First-principles data

Task: estimate the r2SCAN+rVV10 result for the (0001) surface of Cs6K7 in P63/mmc.
Answer: surface energy 0.11 J/m2

Task: estimate the r²SCAN result for TaSi₁₅C₁₆ in Cm.
Answer: net magnetic moment 0.00 μB/atom

Q: What does r²SCAN give for Pd₁₅TcSe₃₂ in P1̄?
A: The bulk modulus is 55 GPa.

Q: What does r2SCAN+rVV10 give for the (11-23) surface of MgScAlO4 in R3m?
A: The surface energy is 1.87 J/m2.

Task: estimate the r²SCAN result for CaBi₇Zr₆O₂₃(OH) in P1 (ISPIN = 1).
Answer: theoretical least direct gap 3.51 eV

Task: estimate the the study of a defect in DD-RSH-CAM (with r2SCAN's lattice and size correction) result for a Hf-on-Ta substitution in weberite-type La₃TaO₇.
Answer: defect's donor level by DD-RSH-CAM, below the conduction-band bottom 4.51 eV, defect's acceptor level by DD-RSH-CAM, above the valence-band top 1.87 eV and defect's deepest level by DD-RSH-CAM, from the nearer band edge 1.87 eV

Task: estimate the r2SCAN+rVV10 result for FeCo8 in I4/mmm.
Answer: net magnetic moment 1.93 μB/atom

Q: What does r²SCAN give for Ta2Ni7 in C2/m?
A: The density is 12.03 g/cm³, the energy above competing phases is 28 meV/atom, the cohesive energy is 5.66 eV/atom and the states at Fermi level is 0.66 per eV per atom.

Q: What does r²SCAN give for MnIr7 in Fm-3m?
A: The density is 20.61 g/cm³ and the cohesive energy is 6.78 eV/atom.

Task: estimate the r²SCAN result for Ag₂ZnGeTeS₃ in Cm.
Answer: bulk modulus 58 GPa

Q: What does r2SCAN+rVV10 give for AuGa₁₅Bi₈P₈ in C2?
A: The bulk modulus is 63 GPa.

Q: What does r²SCAN give for MgInGaS₄ in I4̄?
A: The volume is 23.6 Å³/atom.

Q: What does r²SCAN give for the (001) surface of CuIn5Se4S4 in P-42m (remark: may be polar)?
A: The surface energy is 0.34 J/m2.

Task: estimate the a learned potential (on structures that it relaxed and DFT didn't) result for La₂Sn₂O₇ in Fd3̄m (ion: O, by: vacancy, directions: 3).
Answer: migration barrier for O by vacancies in all three directions, by a learned potential 0.78 eV

Q: What does r2SCAN+rVV10 give for CsHg in P-1?
A: The shear modulus is 3 GPa and the Young's modulus is 9 GPa.

Q: What does r2SCAN+U give for the (101̄1) face of grattarolaite (Fe₃O₃(PO₄)) (remark: may be polar)?
A: The surface energy is 1.17 J/m2.

Q: What does r2SCAN+rVV10 give for TlIn₃S₅ in C2/m?
A: The net magnetic moment is 0.00 μB/atom.

Q: What does r2SCANh give for Ca7Ag16SnSe16 in P-3m1?
A: The density is 6.05 g/cm³ and the energy above competing phases is 18 meV/atom.

Task: estimate the r2SCAN+rVV10 result for the (112) surface of Rb2CrF8 in Pnma (remark: a learned potential puts a cut that couldn't be used 0.05 J/m² lower).
Answer: semilocal electron affinity 7.48 eV and semilocal ionisation energy 8.06 eV

Q: What does r²SCAN give for Ti8N7 in Fm-3m?
A: The shear modulus is 153 GPa and the Young's modulus is 386 GPa.

Task: estimate the HSE result for K3YF6 in P21/c.
Answer: theoretical band gap 8.74 eV

Task: estimate the GGA-PBEsol result for KCu₄Sb₂ in R3̄m.
Answer: formation energy -0.12 eV/atom

Q: What does r²SCAN give for BaCu2Te2 in Pnma?
A: The volume is 25.9 Å³/atom.

Task: estimate the r²SCAN result for LiV₂F₆ in P4₂/mnm.
Answer: elongation of the equilibrium shape 1.19, flatness of the equilibrium shape 1, mean surface energy of the equilibrium shape 0.804 J/m² and formation energy of a 5 nm particle -3.161 eV per atom